Relaxed structures from a DFT study of randomly placed Ti atoms on Al sites in Al (Fm-3m); 5.8 per 100 lattice sites

They can include metastable forms, forms that only their symmetry keeps from distorting, and reference structures, such as a clean host or a free molecule. Many lattices were held, and may come from another functional. Learned potentials proposed many of the starting structures, and made any amorphous part.

A periodic cell (196 Al and 12 Ti atoms), relaxed in PBEsol with the lattice free:
208
Lattice="4.0369 -10.0477 9.9795 4.0051 -8.0436 -11.9682 14.0692 6.0263 0.0216" pbc="T T T"
Al 4.035 -8.025 -11.96
Al 6.069 -8.034 -9.959
Al 18.08 -4.023 -9.988
Al 16.049 -2.027 -9.99
Al 8.063 -6.058 -9.939
Al 12.023 -6.021 -9.944
Al 9.999 -3.985 -9.913
Al 14.067 -4.024 -9.948
Al 6.012 -10.043 -7.983
Al 4.017 -8.031 -7.964
Al 6.066 -6.025 -7.955
Al 10.014 -6.037 -7.954
Al 14.072 -6.012 -7.958
Al 18.099 -6.021 -7.977
Ti 8.01 -3.998 -7.998
Al 16.096 -4.008 -7.955
Al 16.061 -0.018 -7.996
Al 10.091 -10.076 -7.917
Al 8.078 -8.101 -7.934
Al 12.045 -8.019 -7.916
Al 12.06 -3.99 -7.934
Al 14.104 -1.993 -7.918
Al 8.034 -2.001 -6.05
Al 10.026 -12.079 -6.012
Al 12.071 -10.073 -5.998
Al 6.023 -8.053 -5.958
Ti 10.11 -8.04 -5.962
Al 14.089 -8.019 -5.988
Al 4.004 -6.02 -5.956
Al 8.079 -6.049 -6.009
Al 12.029 -6.009 -5.983
Al 16.104 -6.018 -5.976
Al 6.038 -4.025 -5.998
Al 10.02 -3.987 -6.014
Al 12.031 -1.974 -5.962
Al 6.011 -12.025 -5.945
Al 8.045 -10.033 -5.948
Al 18.111 -8.038 -5.948
Al 14.07 -3.983 -5.943
Al 18.095 -4.014 -5.918
Al 16.091 -1.985 -5.904
Al 14.065 0.009 -5.917
Al 16.05 1.972 -5.93
Al 10.06 -14.04 -4
Al 16.101 -12.055 -3.973
Al 8.006 -12.033 -3.993
Al 12.047 -12.049 -4.006
Ti 6.022 -10.039 -3.984
Al 10.1 -10.042 -4.007
Al 14.095 -10.026 -3.988
Al 8.069 -8.109 -4.024
Al 4.021 -8.038 -3.979
Al 12.071 -8.028 -3.997
Al 16.094 -8.047 -3.991
Al 10.039 -6.059 -3.993
Al 14.06 -6.058 -3.991
Al 6.095 -6.016 -4.004
Al 18.106 -6.016 -3.957
Al 16.062 -4.052 -3.962
Al 3.997 -4.036 -3.972
Al 8.076 -4.032 -3.979
Al 12.034 -3.994 -3.963
Al 6.018 -2.051 -3.983
Al 8.03 -0.031 -3.982
Al 18.092 -10.087 -3.933
Al 20.08 -8.084 -3.935
Al 10.03 -2.024 -3.936
Al 14.091 -1.971 -3.945
Al 11.992 -0.019 -3.939
Ti 16.091 0.019 -3.902
Al 14.069 1.978 -3.933
Al 10.1 -16.051 -1.988
Al 8.032 -14.064 -1.997
Al 12.068 -14.051 -1.978
Al 16.068 -14.049 -1.954
Al 6.001 -12.05 -2.021
Al 14.077 -12.053 -1.98
Ti 18.04 -12.118 -1.978
Al 10.038 -12.043 -1.975
Al 8.02 -10.07 -2.015
Al 20.043 -10.097 -1.952
Al 6.035 -8.07 -2.029
Al 10.057 -8.073 -1.97
Al 18.047 -8.021 -1.954
Al 8.077 -6.104 -2.003
Al 16.075 -6.058 -1.974
Al 4.048 -6.034 -2.007
Al 12.042 -6.047 -1.981
Al 1.995 -4.025 -1.983
Al 6.045 -4.034 -2.015
Al 10.025 -4.012 -1.994
Al 14.078 -4.016 -1.978
Al 18.09 -4.025 -1.996
Ti 7.993 -2.05 -2.038
Al 3.974 -2.013 -2
Al 12.082 -1.997 -1.96
Al 16.102 -1.998 -1.992
Al 9.98 -0.054 -1.966
Al 6.047 -0.038 -2.005
Al 14.087 0.01 -1.959
Al 12.06 -10.013 -1.945
Al 16.109 -10.045 -1.93
Al 14.089 -8.045 -1.932
Al 12.03 1.974 -1.936
Al 14.064 4.026 -1.944
Al 8.042 -4.031 -0.051
Al 8.057 -16.081 -0.015
Al 10.094 -14.056 0.005
Al 8.002 -12.071 0.014
Ti 12.077 -12.043 -0.035
Al 10.057 -10.079 0.017
Al 18.047 -10.055 -0.015
Al 6.009 -10.045 0.022
Al 14.097 -10.037 0.034
Al 8.039 -8.088 0.027
Al 20.072 -8.06 -0.009
Al 4.034 -7.999 -0.012
Ti 16.056 -8.009 0.047
Al 18.057 -6.052 0.021
Al 6.095 -6.033 -0.012
Al 10.024 -6.016 0.007
Al 14.076 -6.028 0.014
Al 4.014 -4.044 -0.024
Al 12.053 -3.991 -0.013
Al 16.087 -4.021 0.003
Al 6.043 -2.051 -0.039
Al 2.018 -1.974 0.01
Al 9.989 -2.04 -0.015
Al 14.097 -1.957 0.008
Al 8.013 -0.052 -0.017
Al 4.042 -0.007 -0.02
Al 11.988 -0.04 0.023
Ti 16.107 -0.002 -0.031
Al 6.032 2.019 -0.006
Al 9.997 1.969 0.031
Al 14.097 1.981 0.01
Al 12.032 4.022 0.022
Al 16.129 -12.089 0.066
Al 12.034 -7.992 0.05
Al 12.092 -10.054 1.942
Al 2.005 -4.039 1.948
Al 8.01 -14.089 1.992
Al 5.981 -12.091 2.017
Al 10.064 -12.091 1.953
Ti 14.088 -12.055 1.999
Al 8.036 -10.098 2.021
Al 16.049 -10.049 1.985
Al 18.043 -8.072 2.014
Al 6.049 -8.025 2.02
Al 10.047 -8.035 2.028
Al 14.066 -8.002 1.995
Al 16.079 -6.06 2.018
Al 4.02 -6.004 1.964
Al 8.07 -6.032 2.035
Al 12.05 -5.971 2.009
Al 6.069 -4.041 2.014
Al 10.014 -4.015 2.007
Al 14.102 -3.996 1.979
Al 18.071 -4.01 2.008
Al 4.044 -2.041 1.978
Al 12.038 -2.015 2.01
Al 16.096 -1.959 1.993
Al 6.04 -0.037 1.998
Al 9.994 -0.045 2.035
Al 14.091 0.014 1.991
Al 12.051 1.985 1.974
Al 8.038 -2.025 2.076
Al 8.027 -12.098 4.011
Al 6.027 -10.053 3.989
Al 10.094 -10.105 3.963
Al 14.051 -10.051 3.982
Al 8.068 -8.083 4.016
Al 4.025 -8.02 3.993
Al 12.062 -8.033 4.001
Al 18.085 -6.057 4.036
Al 6.067 -6.022 3.998
Al 14.087 -6.011 4.004
Ti 8.052 -4.05 4.016
Al 3.977 -4.022 3.998
Al 12.072 -4.011 4.011
Al 16.114 -4.018 3.979
Al 14.105 -2 3.991
Al 12.083 0.007 4.005
Al 16.071 0.013 4.04
Al 16.057 -8.065 4.072
Al 10.046 -5.979 4.055
Al 10.033 -2.06 4.052
Al 6.027 -12.038 5.984
Al 8.059 -10.084 5.987
Al 10.071 -8.078 5.98
Al 6.062 -8.027 5.979
Al 14.039 -8.044 6.044
Al 4.004 -6.031 6.022
Al 8.088 -6.002 5.97
Al 12.058 -5.99 6.004
Al 16.094 -6.039 6.04
Al 14.136 -4.03 5.968
Al 18.098 -4.01 6.017
Al 12.084 -2.028 5.978
Al 16.095 -2.037 6.022
Ti 10.094 -4 6.053
Al 6.056 -10.014 7.989
Al 4.04 -8.04 8.01
Al 8.076 -8.031 7.954
Al 12.051 -8.007 8.005
Al 10.061 -6.006 7.977
Al 14.081 -6.002 8.02
Al 16.075 -4.029 8.043

A periodic cell (196 Al and 12 Ti atoms), relaxed in PBEsol with the lattice free:
208
Lattice="4.0378 -7.9848 -12.0409 -12.0136 4.0454 -8.0294 8.0005 12.0141 -4.063" pbc="T T T"
Al -2.072 4.045 -22.091
Al -0.02 6.004 -22.091
Al -5.984 -1.971 -20.095
Al -4.015 0.011 -20.077
Al -2.054 2.105 -20.056
Al -0.02 4.032 -20.059
Al -2.034 6.017 -20.062
Al 1.983 6.036 -20.056
Al -0.033 8.053 -20.066
Ti -4.062 4.083 -20.048
Al -7.992 -1.968 -18.098
Al -4.019 -1.994 -18.061
Al -2.021 0.009 -18.096
Al 4.052 2.05 -18.075
Al -4.018 2.081 -18.093
Al -0.045 2.062 -18.09
Ti -2.018 4.048 -18.057
Al 2.037 4.033 -18.087
Al 6.085 4.022 -18.113
Al -4.003 6.032 -18.074
Al -0.02 5.999 -18.099
Al 4.032 6.066 -18.112
Al -2.034 8.117 -18.116
Al 1.955 8.083 -18.098
Ti -0.023 10.102 -18.105
Al -1.996 12.054 -18.113
Al -6.038 -3.988 -18.038
Al 2.013 0.028 -18.047
Al -6.027 0.055 -18.049
Ti -0.015 -3.981 -16.067
Al -1.958 -1.984 -16.088
Al 2.037 -2.011 -16.052
Al -4.002 0.042 -16.066
Al 0.018 0.057 -16.093
Al 4.11 0.065 -16.114
Al 2.021 2.049 -16.089
Al -6.012 2.093 -16.051
Al -2.014 2.066 -16.093
Ti 6.054 2.104 -16.145
Al -0.017 4.027 -16.094
Al 4.074 4.044 -16.108
Al 8.032 4.014 -16.14
Al -3.966 4.065 -16.062
Al -1.994 6.043 -16.1
Al 1.993 6.038 -16.119
Al 6.042 6.099 -16.116
Al -4.004 8.071 -16.1
Al -0.014 8.066 -16.133
Al 4.006 8.088 -16.136
Al -1.967 10.05 -16.098
Al 1.969 10.062 -16.123
Al -1.961 -5.957 -16.036
Al -4.035 -3.957 -16.023
Al -6.039 -1.945 -16.01
Al -7.999 0.067 -16.032
Al -5.998 6.047 -16.049
Al 4.031 6.076 -14.151
Al -0.005 -5.904 -14.06
Al 2.046 -4.004 -14.09
Al -1.963 -3.925 -14.081
Al 0.057 -1.976 -14.101
Al 4.117 -1.953 -14.086
Al -3.974 -1.938 -14.063
Al -1.969 0.043 -14.097
Al 2.088 0.04 -14.094
Al 6.042 0.105 -14.087
Al 0.026 2.044 -14.069
Al 4.095 2.019 -14.108
Al -8.008 2.126 -14.074
Al 2.06 4.033 -14.109
Al 6.048 4.034 -14.12
Al 10.003 4.007 -14.083
Al 0.014 6.02 -14.093
Al -3.973 6.054 -14.053
Al 8.031 6.062 -14.094
Al -1.972 8.033 -14.087
Al 2.001 8.039 -14.127
Al -6.023 8.086 -14.07
Al 6.044 8.086 -14.091
Al -3.961 10.038 -14.091
Al -1.941 12.04 -14.07
Al 7.967 -2.008 -13.993
Al -6.028 0.065 -14.05
Al 7.991 2.036 -14.048
Al -3.977 2.051 -14.036
Al -1.988 4.043 -14.029
Al -5.957 4.055 -14.022
Al 0.014 10.011 -14.047
Al 2.017 -5.994 -12.08
Al 4.074 -4.045 -12.124
Al -1.961 -1.951 -12.064
Al 2.091 -1.959 -12.135
Al 6.009 -2.011 -12.087
Al -4 0.044 -12.071
Al 0.024 0.033 -12.099
Ti 4.091 0.048 -12.086
Al 2.077 2.008 -12.113
Al 0.042 4.031 -12.052
Al 4.042 4.068 -12.135
Al 8.005 4.06 -12.054
Al 2.021 6.045 -12.118
Al 10.02 6.048 -12.077
Al -6.012 6.06 -12.057
Al 6.011 6.08 -12.119
Al 0.009 8.026 -12.059
Al -4.009 8.069 -12.068
Al 4.015 8.064 -12.134
Al 8.053 8.064 -12.084
Al -6.071 10.06 -12.084
Al 1.998 10.057 -12.109
Al -4.007 12.027 -12.094
Al 0.006 12.064 -12.066
Al -1.989 14.023 -12.07
Al -4.03 15.994 -12.092
Al 0.054 -3.929 -12.024
Al -8.016 0.067 -12.031
Al -1.977 2.035 -12.05
Al 6.019 2.038 -12.03
Al -9.959 2.08 -12.046
Al -6.049 2.061 -12.029
Al -8.044 4.021 -12.032
Al -3.984 4.033 -12.023
Al -1.985 6.035 -12.043
Al -1.973 10.043 -12.045
Al 2.082 -3.981 -10.054
Al -3.986 -1.936 -10.06
Al 4.015 -1.946 -10.098
Al -1.964 0.039 -10.053
Al 2.048 0.019 -10.144
Al -3.969 2.03 -10.06
Al 0.068 2.021 -10.071
Al 4.01 2.008 -10.078
Al -6.028 4.016 -10.056
Al 2.049 4.047 -10.091
Al 5.988 4.035 -10.065
Al 4.013 6.049 -10.126
Al -7.966 6.07 -10.063
Al -3.994 6.051 -10.064
Al 7.963 6.059 -10.072
Al 2.03 8.05 -10.094
Al 5.997 8.055 -10.107
Al 0.008 10.033 -10.051
Al 4 10.052 -10.143
Al 2.003 12.038 -10.079
Al 0.073 -1.946 -10.05
Al -6.023 0.047 -10.04
Al 5.988 0.02 -10.048
Ti -8.004 2.036 -9.995
Al -10.01 3.999 -9.995
Al -1.941 4.03 -10.041
Al 0.027 6.039 -10.04
Al -6.017 8.09 -10.048
Al -2.001 8.055 -10.037
Al -4.037 10.09 -10.044
Al -1.997 12.048 -10.042
Al -0.038 14.047 -10.008
Al -4.005 0.052 -8.06
Al 2.047 2.013 -8.054
Al -3.997 4.017 -8.078
Al 4.019 4.041 -8.053
Al -6.009 6.008 -8.06
Al 4.026 8.018 -8.087
Al 8.043 7.996 -8.061
Al 2.046 10.009 -8.056
Al 6.013 10.009 -8.084
Al 4.007 11.993 -8.073
Al -1.961 -1.942 -8.035
Al 2.045 -1.936 -8.041
Al 0.036 0.046 -8.024
Al 4.01 0.042 -8.007
Al -6.014 2.038 -8.04
Al -1.97 2.04 -8.024
Al -8.019 4.002 -8.024
Al 0.043 4.039 -8.041
Al -2.006 6.015 -8.022
Al 5.995 6.018 -8.045
Al 2.038 6.058 -8.046
Al -4.023 8.03 -8.028
Al 0.011 8.03 -8.017
Al -2.015 10.034 -8.028
Al 0.025 12.011 -8.037
Ti 1.992 0.029 -6.055
Al 2.035 4.059 -6.072
Ti 4.015 6.06 -6.101
Al 6.017 7.967 -6.06
Ti 4.071 9.958 -6.086
Al 8.033 9.954 -6.07
Al 6.001 12.011 -6.081
Al 0.035 -1.942 -6.011
Al -2.018 0.042 -6.018
Al -4.008 2.048 -6.01
Al 0.032 2.024 -6.033
Al 4.001 1.974 -6.006
Al -6.02 4.004 -6.019
Al -2.015 4.003 -5.975
Al -4.007 5.973 -6.013
Al -0.017 6.011 -6.008
Al 2.041 8.044 -6.05
Al 3.977 4.041 -4.053
Al 3.94 8.021 -4.102
Al 5.98 9.957 -4.06
Al 0.051 0.019 -4.018
Al -1.991 2.042 -3.984
Al 1.998 1.971 -4.017
Al 0.064 3.967 -3.986
Al 2.056 5.967 -4.048
Ti 0.003 1.92 -1.976
Ti 2.025 3.895 -2.042

A periodic cell (196 Al and 12 Ti atoms), relaxed in PBEsol with the lattice free:
208
Lattice="0.024 8.0346 12.0985 -0.0023 -11.9828 8.0194 16.0064 0.0169 0.0207" pbc="T T T"
Al 8.011 -0.027 0.032
Al 11.999 0.016 0.04
Al 0.048 -2.023 1.996
Al 4.005 -2.008 2.006
Al 7.96 -2.023 2.022
Ti 12.035 -2.011 2.002
Al 2.013 -0.004 2.011
Al 5.987 0.027 2.023
Al 10.002 -0.045 2.005
Al 14.017 -0.01 2.035
Al 2.019 -5.983 4.021
Al 0 -4.004 4.025
Al 4.005 -3.997 4.011
Al 8.009 -4.004 4.006
Al 11.998 -3.965 4.028
Al 5.989 -2.007 4.04
Al 10.019 -2 3.992
Al 13.982 -2 4.032
Al 0.008 -0.04 4.007
Al 4.006 0.002 4.042
Al 7.988 0.013 3.987
Al 12.004 -0.006 3.994
Al 2.016 2.033 4.036
Al 6.016 2.041 4.047
Al 10.01 2.037 4.004
Al 14.015 2.029 4.038
Al 2.009 -2.045 4.066
Al 6.014 -7.981 6.019
Al 0.008 -5.996 5.99
Al 4.019 -5.985 6.028
Al 8.021 -5.988 6.033
Al 6.028 -3.987 6.047
Al 10.012 -3.98 6.04
Al 8.017 -1.959 6.039
Ti 15.948 -1.997 6.015
Al 1.983 -0.044 6.006
Al 10.007 0.038 5.979
Al 14.011 0.008 6.029
Al 8.025 2.015 6.05
Al 12.005 2.039 6.046
Al 2.045 -7.96 6.053
Al 9.951 -7.982 6.051
Al 14.002 -7.953 6.054
Al 11.983 -5.983 6.07
Al 2.011 -3.967 6.099
Al 13.986 -3.964 6.058
Al 4.028 -2.027 6.089
Al 11.972 -1.981 6.075
Al 6.002 0.014 6.061
Al 0.014 2.042 6.062
Al 3.991 2.025 6.067
Al 6.022 4.007 6.104
Al 10.001 4.017 6.118
Al 14.036 4.039 6.078
Al 5.996 -9.963 8.044
Al 2.017 -9.924 8.039
Ti 7.921 -7.973 8.031
Ti 4.075 -7.921 8.039
Al 6.054 -5.97 8.039
Ti 4.081 -4.073 8.041
Al 2.005 -2.005 8.045
Al 0.063 -0.025 8.022
Al 3.936 0.031 8.046
Al 11.98 0.035 8.04
Al 9.978 -9.917 8.078
Al 14.029 -9.946 8.082
Al 12.003 -7.952 8.085
Al 0.007 -7.926 8.057
Al 2.005 -5.975 8.072
Al 9.974 -6.027 8.061
Al 14.011 -5.952 8.071
Al 11.991 -3.96 8.099
Al 8.063 -3.929 8.055
Al 15.979 -3.949 8.065
Al 5.996 -1.978 8.066
Al 10.022 -1.927 8.08
Al 14.019 -1.931 8.076
Al 8.041 0.034 8.064
Al 1.969 2.019 8.077
Al 6.003 2.017 8.074
Al 10.018 2.017 8.101
Al 14.035 2.026 8.092
Al 3.994 4.045 8.089
Al 8.023 4.028 8.11
Al 12.034 4.029 8.111
Al 16.008 4.066 8.171
Al 3.991 -9.928 10.034
Al 8.015 -9.918 10.025
Al 6 -7.974 10.048
Al 4.03 -5.998 10.047
Al 8.017 -6.017 10.03
Al 2.038 -4.062 9.998
Al 6.003 -3.982 10.045
Al 3.949 -2.011 9.999
Al 5.978 0.022 10.034
Al 11.989 6.087 10.05
Al 0.036 -9.98 10.05
Al 12.017 -9.926 10.064
Al 14.094 -7.956 10.089
Al 1.974 -7.918 10.05
Ti 10.018 -7.944 10.062
Al 11.985 -5.974 10.07
Ti 15.967 -5.91 10.081
Al 10.01 -3.953 10.073
Al 13.999 -3.945 10.101
Al 0.057 -1.938 10.082
Al 8.029 -1.943 10.062
Al 11.997 -1.913 10.105
Ti 10.014 0.044 10.069
Al 14.004 0.038 10.069
Ti 2.011 0.054 10.074
Al 0.018 1.99 10.082
Al 3.982 2.031 10.058
Al 8.054 2.026 10.093
Al 11.989 2.002 10.095
Al 6.025 4.023 10.083
Al 2.016 4.103 10.087
Al 10.029 4.075 10.112
Al 14.018 4.083 10.109
Al 8.019 6.047 10.089
Al 4.066 6.057 10.078
Ti 16.011 6.072 10.121
Al 1.957 -5.993 12.016
Al 0.024 -3.951 12.03
Al 8.017 -3.963 12.046
Al 2.035 -1.965 12.047
Al 5.982 -1.975 12.047
Al 8.018 0.03 12.041
Al 4.015 -7.956 12.115
Al 8.039 -7.966 12.087
Ti 16.009 -8.01 12.103
Al 11.952 -7.95 12.085
Al 6.027 -5.977 12.076
Al 9.98 -5.992 12.071
Al 14.04 -5.994 12.065
Al 3.985 -3.999 12.071
Al 12.005 -4 12.069
Al 10.055 -1.913 12.071
Al 14.013 -1.944 12.092
Al 0.077 0.039 12.107
Al 3.982 0.026 12.055
Ti 12.077 0.059 12.098
Al 2.024 2.033 12.063
Al 6.017 2.007 12.059
Al 10.058 2.002 12.075
Al 14.026 2.051 12.082
Al 4.016 4.042 12.067
Al 8.048 4.038 12.105
Al 0.025 4.054 12.056
Al 12.013 4.113 12.08
Al 2.023 6.046 12.063
Al 6.024 6.009 12.099
Al 10.029 6.048 12.128
Al 14.021 6.072 12.098
Al 4.022 8.02 12.096
Al 6.016 0.039 14.044
Al 1.983 -7.941 14.08
Al 4.002 -5.955 14.105
Al 8.017 -5.964 14.093
Al 12.016 -5.981 14.084
Al 16.006 -5.957 14.05
Al 1.98 -3.98 14.087
Al 14.038 -3.967 14.07
Al 6.015 -3.947 14.078
Al 10.027 -3.945 14.074
Al 3.996 -1.979 14.091
Al 12.039 -1.953 14.077
Al 0.034 -1.945 14.088
Al 8.034 -1.945 14.056
Al 2.033 0.039 14.124
Al 10.066 0.028 14.08
Al 14.021 0.036 14.102
Al 0.03 2.026 14.088
Al 4.007 2.036 14.057
Al 8.052 2.017 14.062
Al 12.038 2.006 14.108
Al 2.019 4.04 14.091
Al 6.015 4.005 14.077
Al 10.057 4.054 14.093
Al 14.039 4.065 14.098
Al 1.988 -5.926 16.117
Al 6.022 -5.94 16.093
Al 9.997 -5.918 16.096
Al 14.046 -5.944 16.121
Al 4.013 -3.943 16.125
Al 8.018 -3.919 16.098
Al 12.022 -3.937 16.092
Al 2.027 -1.938 16.146
Al 6.02 -1.942 16.098
Al 10.019 -1.929 16.11
Al 14.028 -1.936 16.134
Al 8.03 0.048 16.071
Al 0.023 0.05 16.096
Al 4.035 0.05 16.073
Al 6.03 2.04 16.082
Al 10.039 2.034 16.102
Al 14.015 2.054 16.115
Al 16.017 -3.929 16.155
Al 12.022 0.037 16.161
Al 2.013 -3.944 18.122
Al 6.032 -3.927 18.128
Al 10.003 -3.92 18.131
Al 14.031 -3.943 18.124
Al 0.036 -1.889 18.144
Al 4.032 -1.901 18.145
Al 8.018 -1.923 18.155
Al 12.008 -1.91 18.176
Al 0.029 -3.952 20.09
